DFT results

r2SCAN ΔSCF on HSE06 geometries gives a Si atom (bonded to 3 O at 1.62 to 1.63 Å and 1 Si at 2.33 Å; 0.5 Å into the Si from the interface) in a stack of SiO2 on Si(001) (model 3) (remark: atoms' shifts narrowly missed their lab check; one small model of the interface; the frozen core made Si's shifts 12% too large in test molecules) a core-level shift (CLS) of Si 2p from its mean binding energy at interior sites of the silicon layer of 2.26 eV.

PBEsol ΔSCF on HSE06 geometries gives a Si atom (bonded to 2 N at 1.74 to 1.79 Å and 2 Si at 2.39 to 2.40 Å; 0.7 Å into the Si from the interface) in a stack of Si2N2O on Si(001) (remark: atoms' shifts narrowly missed their lab check; one small model of the interface; the frozen core made Si's shifts 12% too large in test molecules) a core-level shift (CLS) of Si 2p from its mean binding energy at interior sites of the silicon layer of 1.45 eV, an initial-state contribution to the Si 2p core-level shift relative to the mean line inside the Si of 0.98 eV and a final-state contribution to the Si 2p core-level shift relative to the mean line inside the silicon of 0.47 eV.

r2SCAN ΔSCF gives a complex of a native Si interstitial and a Sn substitutional in diamond cubic silicon (charge +2, atom: Si with 9 Si at 2.47 to 2.83 Å and 1 Sn at 2.84 Å, part of the defect) (remark: such values missed their lab check; one k-point can split like atoms by about 0.3 eV; the frozen core may make Si's shifts 10 to 20% too large) a Si 2p core-level shift relative to the perfect crystal of 1.87 eV, an initial-state component of the silicon 2p XPS chemical shift, referenced to the defect-free host of 1.95 eV and a final-state contribution to the Si 2p core-level shift relative to the perfect crystal of -0.08 eV.

PBEsol ΔSCF on HSE06 geometries gives a Si atom (bonded to 4 C at 1.84 to 1.99 Å; 0.8 Å into the 4H-SiC from the interface at the Si face (0001) of 4H-SiC) in a stack of SiO2 on the polar faces of 4H-SiC (remark: atoms' shifts narrowly missed their lab check; one small model of the interface; the frozen core made Si's shifts 12% too large in test molecules) a ΔEB(Si 2p) referenced to the average line position inside the 4H-SiC layer of 0.01 eV, an initial-state term of ΔEB(Si 2p) relative to the mean EB inside the 4H-SiC of -0.02 eV and a final-state contribution to the Si 2p core-level shift relative to the mean line inside the 4H-SiC of 0.03 eV.

HSE06 ΔSCF on r2SCAN geometries predicts that a complex of a F dopant on an O site and a B dopant on a Si site in Si₂N₂O (disilicon dinitride oxide) (Cmc2₁, no. 36) (charge 0, atom: Si with 1 F at 1.61 Å and 3 N at 1.70 to 1.71 Å, 1.6 Å from the defect) (remark: such values missed their lab check; the frozen core may make Si's shifts 10 to 20% too large) has a Si 2p core-level shift relative to the perfect crystal of 0.27 eV.

r2SCAN ΔSCF on HSE06 geometries gives a Si atom (bonded to 1 H at 1.67 Å and 4 Si at 2.35 to 2.54 Å; bonded to the added H; 8.8 Å into the Si from the interface) at interstitial H (charge -1; 7.9 Å into the Si from the interface) in a stack of Si₄O₅N₂ film on the Si(001) substrate (remark: atoms' shifts narrowly missed their lab check; one small model of the interface; the frozen core made Si's shifts 12% too large in test molecules) a ΔEB(Si 2p) relative to the same atom in the defect-free system of -0.49 eV.

HSE06 ΔSCF on r2SCAN geometries gives an interstitial B atom in quartz (silica) (P3₂21, no. 154) (charge -1, atom: Si with 3 O at 1.63 to 1.65 Å and 1 B at 1.96 Å, 2.0 Å from the defect) (remark: such values missed their lab check; the frozen core may make Si's shifts 10 to 20% too large) a Si 2p core-level shift relative to the perfect crystal of -2.26 eV.

PBEsol ΔSCF on HSE06 geometries gives a Si atom (bonded to 4 O at 1.60 to 1.62 Å; 5.6 Å into the amorphous SiO2 from the interface) in a stack of SiO₂ on strain-relaxed Si₀.₇₅Ge₀.₂₅(001) (remark: atoms' shifts narrowly missed their lab check; one small model of the interface; the alloy is an ordered stand-in; the frozen core made Si's shifts 12% too large in test molecules; includes this model's interface dipole) a Si 2p XPS peak shift toward higher binding energy from the average position inside the Si₀.₇₅Ge₀.₂₅ of 3.85 eV, an initial-state shift ΔEB of the Si 2p level relative to its mean in the interior of the Si₀.₇₅Ge₀.₂₅ of 1.42 eV and a Si 2p final-state shift vs. the mean BE inside the Si₀.₇₅Ge₀.₂₅ layer of 2.43 eV.

PBEsol ΔSCF on r2SCAN geometries predicts that a complex of a Cl dopant on a C site and C on the Si site in 4H-silicon carbide (4H polytype, charge +1, on the C site with 4 Si at 1.88 to 1.90 Å and the Si site with 4 C at 1.88 to 1.89 Å, atom: Si with 3 C at 1.82 Å and 1 Cl at 2.24 Å, 2.2 Å from the defect) (remark: such values missed their lab check; the frozen core may make Si's shifts 10 to 20% too large; less sure, as charge may have moved towards the hole) has a Si 2p core-level shift relative to the same site in the perfect crystal of 1.14 eV and a Si 2p core-level binding energy shift relative to the average over Si sites in the perfect crystal of 1.16 eV.

PBEsol ΔSCF on HSE06 geometries predicts that a Si atom (bonded to 4 O at 1.61 to 1.64 Å; 2.3 Å into the amorphous SiO2 from the SiO2/HfO2 interface nearest the channel's upper face) in a stack of HfO2/SiO2 on Si(001) (model 2) (remark: atoms' shifts narrowly missed their lab check; one small model of the interface; the frozen core made Si's shifts 12% too large in test molecules; includes this model's interface dipole) has a core-level shift (CLS) of Si 2p from its mean binding energy at interior sites of the silicon layer of 3.66 eV, an initial-state contribution to the Si 2p core-level shift relative to the mean line inside the Si of 1.64 eV and a final-state contribution to the Si 2p core-level shift relative to the mean line inside the silicon of 2.02 eV.